With rVV10, we obtain for W$_{2}$N$_{3}$Br$_{3}$ (space group Pm) a lowest Γ-point phonon frequency excluding acoustic modes (imaginary reported as negative) of -93.54 cm^-1.

Calculations on YScAu$_{2}$Cd$_{2}$ (space group P4/mmm) (+3% isotropic strain within the (110) plane) with SevenNet-0 (machine-learned potential) yield an atomic volume of 22.2 A^3/atom.

Calculations on MnRhPtNi (space group Pmmm) with SevenNet-0 (machine-learned potential) yield a lowest Γ-point phonon frequency excluding acoustic modes (imaginary reported as negative) of 92.15 cm^-1.

With r²SCAN, we obtain for YbHg$_{2}$P$_{2}$ (space group P$\bar{3}$m1) a bulk modulus B of 63 GPa.